BaMn<sub>2</sub>P<sub>2</sub> (I4/mmm) | DFT-r2SCAN | G-modulus: 36 GPa | E: 89 GPa
GdScO<sub>3</sub> (Pnma) | DFT-r2SCAN | G-modulus: 89 GPa | E: 228 GPa
Li<sub>2</sub>ErCuBr<sub>6</sub> (C2) | DFT-PBEsol | G-modulus: 6 GPa | E: 16 GPa
Na<sub>3</sub>WN<sub>3</sub> (Cc) | DFT-r2SCAN | G-modulus: 31 GPa | E: 79 GPa
MgZnTe<sub>2</sub> (I-42d) | r2SCAN+rVV10 | G-modulus: 18 GPa | E: 47 GPa
LaCuAl<sub>3</sub> (I4mm) | DFT-r2SCAN | G-modulus: 58 GPa | E: 142 GPa
Na<sub>3</sub>InS<sub>3</sub> (C2/c) | DFT-r2SCAN | G-modulus: 12 GPa | E: 31 GPa
RuVO<sub>4</sub> (Cmmm) | DFT-r2SCAN | G-modulus: 110 GPa | E: 289 GPa